At the HISS level, tetragonal InSr<sub>2</sub>O<sub>3</sub>F (space group P4/nmm, no. 129) shows a mean atomic volume of 15.5 Å³ per atom.

At the r2SCAN level, rhombohedral CuYSe<sub>2</sub> (space group R-3m, no. 166) shows a ΔE<sub>f</sub> of -1.31 eV per atom.

According to r2SCAN, Zr3Si3N8 (space group R-3m) has a ΔE<sub>f</sub> of -1.13 eV per atom.

According to LDA, LiHfIrSn (space group F-43m) has an electron effective mass of 1.13 m_e.

According to LDA, rhombohedral Nb<sub>4</sub>Ti (space group R-3m, no. 166) has a mean atomic volume of 17.1 Å³ per atom.

According to N12-SX, hexagonal PCl<sub>3</sub> (phosphorus(III) chloride) (space group P6<sub>3</sub>, no. 173) has a calculated minimum direct band gap of 5.459 eV.

According to HSE06, trigonal Cd<sub>3</sub>ZnSTe<sub>3</sub> (space group P3m1, no. 156) has an electron effective mass of 0.14 m_e.

According to PET-OMat-S (machine-learned potential), Hf4IrAu (space group P4/mmm) (+3% uniaxial strain along [001]) has a minimum optical phonon frequency ω<sub>min</sub> at the Γ point (imaginary modes negative) of 60.51 cm^-1.

At the PBEsol level, orthorhombic Al<sub>3</sub>GaN<sub>2</sub>As<sub>2</sub> (space group Cmm2, no. 35) shows a mean atomic volume of 15.8 Å³ per atom.

According to LAK, monoclinic Cd<sub>2</sub>Ag<sub>4</sub>Si<sub>2</sub>SeS<sub>7</sub> (space group Pm, no. 6) (remark: doubtful: it includes the strain energy of another functional's geometry) has a ΔE<sub>f</sub> of -0.65 eV per atom.

According to PBEsol, tetragonal Al<sub>4</sub>GaP<sub>5</sub> (space group I-4m2, no. 119) has a directionally averaged long-wavelength refractive index of 2.962.

According to PBEsol, tetragonal CdZnSe<sub>2</sub> (space group P4/mmm, no. 123) has a mean atomic volume of 20.5 Å³ per atom.